Compound; System; Theory; Remark; Quadrupole coupling C_Q of ¹⁷O [MHz]
amorphous ternary oxide containing indium and gallium in a mole ratio of 2 to 1; "O atom (bonded to 1 In and 2 Ga; to 2 In and 1 Ga without the defect; 3.95 Å from the defect) at an O vacancy (charge 0; the missing O was bonded to 4 In; nearest metals In at 1.7 Å, In at 1.9 Å, In at 2.3 Å, In at 2.4 Å and Ga at 3.5 Å)"; HSE06 on r2SCAN geometries; "such values missed their lab check; a learned potential made the glass; it may ionize in a larger cell; the sign means little, as η is near 1"; 4.58
In-Ga-Zn oxide (amorphous, 2:3:1 metal atomic ratio); "O atom (bonded to 1 In and 2 Ga; 2.71 Å from the defect) at an O vacancy holding one H (charge +1; as H on metal; the missing O was bonded to 2 In and 1 Ga; nearest metals Ga at 1.9 Å, In at 1.9 Å, In at 2.5 Å, Ga at 2.9 Å and Zn at 3.0 Å)"; HSE06 on r2SCAN geometries; "such values missed their lab check; a learned potential made the glass"; 6.21
amorphous ternary oxide containing gallium and zinc in a mole ratio of 1 to 5; O atom (bonded to 4 Zn at 1.94 to 2.10 Å), quenched structure 7, no defects; LAK on r2SCAN geometries; "such values missed their lab check; a learned potential made the glass"; 1.69
amorphous ternary oxide containing indium and gallium in a mole ratio of 1 to 5; "O atom (bonded to 3 Ga; 3.05 Å from the defect) at interstitial H (charge -1; as a hydroxyl; nearest metals Ga at 2.3 Å, Ga at 2.5 Å, Ga at 2.6 Å, Ga at 2.7 Å and Ga at 2.7 Å)"; LAK on r2SCAN geometries; "such values missed their lab check; a learned potential made the glass; metals trap two of the electrons, and in HSE06 such forms are almost never as stable as charge +1; includes a lasting rearrangement of the glass"; 5.89